Calculated properties

With DFT (PBEsol), we obtain for the band of the symmetric N-C stretch of CH3 bonded to N (3 modes per cell) at the reacting site after the step Mg-O-H* + Hf(NMe2)4 → Mg-O-Hf(NMe2)3* + HNMe2 (earlier: MgCp2 binds at O-H and loses Cp as CpH, then H2O replaces the grafted group's Cp with OH, releasing CpH) on α-cristobalite SiO2(101) surface with 4.9 single silanol groups per nm² (1.6 nm² supercell) (remark: such values missed their lab check in r2SCAN+rVV10; the product may have lower forms) a harmonic vibrational frequency (intensity-weighted average) of 954 cm-1.
With r2SCAN+rVV10, we obtain for HNMe2 adsorbed on bare amorphous HfO2 (coverage 0.84 per nm², intact) (remark: one small patch, and a learned potential made the glass) a deformation energy of the substrate of 0.30 eV, an adsorbate contribution to the deformation energy of 0.04 eV, an interaction energy (E_int) of the distorted fragments, adsorbate and surface of -2.37 eV and a nonlocal vdW term of the adsorption energy of -0.31 eV.
With PBEsol on HSE06 geometries, we obtain for B on C's site next to Mg on C's site in C (space group Fd-3m) (charge 0, spin 1/2, about Cs symmetry) a summed spin population Σρ(B) of 0.00 electrons, a summed spin population Σρ(C) of 0.94 electrons and a summed spin population Σρ(Mg) of 0.06 electrons.
With hybrid DFT (HSE06), we obtain for In on Ga's site next to a vacancy of Ga in wurtzite GaN (space group P63mc) (charge -2, spin 1/2, about Cs symmetry, nucleus: Ga with 4 N at 1.93 to 1.96 Å, 3.02 Å from the atom with the most spin) (remark: the isotropic part lacks core polarization) a ⁶⁹Ga isotropic hyperfine coupling of -8.18 MHz and an axial hyperfine coupling constant b of ⁶⁹Ga (with A∥ = a + 2b) of 0.26 MHz.
With DFT (r2SCAN), we obtain for AlAs (F-43m) with Te on 1.56% of the As sites (3.4×10²⁰ cm⁻³) (periodic array of neutral dopants, at the undoped r2SCAN lattice, no spin-orbit coupling) (remark: the same calculation in HSE06 missed its lab check) a Fermi energy measured from the top of the valence band of 2.013 eV, an electron conductivity effective mass of 0.376 m0 and an intraband plasma frequency of 1.12 eV.
With rev-vdW-DF2, we obtain for SiH2Cl2 adsorbed on a silicon-terminated TaSi2(10-12) slab precovered with 6.5 iodine atoms per nm² (1.53 nm² surface supercell) (remark: the surface itself rearranges; an adsorbed state may be short-lived; it may split as it lands; the search may have missed a lower arrangement of the layer) a net QTAIM charge on the adsorbate of -0.02 e, an adsorption-induced work function shift Δφ of -0.10 eV and a highest adsorbate normal-mode frequency (harmonic approximation) of 2217 cm-1.
With DFT (r2SCAN), we obtain for K substituting for Ni in amorphous Ni50Ta50 (sample mean, one value per site) (remark: not checked against measurements; a learned potential made the glass; only 2 sites gave a value) an E_sub with μ_K and μ_Ni set to the bulk elements of 6.40 eV.
Calculations on the (La_Zr–Ta_Hf) defect complex in HfZrO4 (space group Pc) (atomically ordered alloy, global-minimum geometry for each charge state q) with hybrid DFT (HSE06) (remark: not checked against measurements) yield a minimum principal component of the elastic dipole tensor for q = 0 (positive = expansive) of 10.7 eV, a middle principal value of the elastic dipole tensor P_ij at q = 0 (positive = expands the crystal) of 12.0 eV and a maximum eigenvalue of the elastic dipole tensor P_ij for q = 0 (positive = expansive) of 19.2 eV.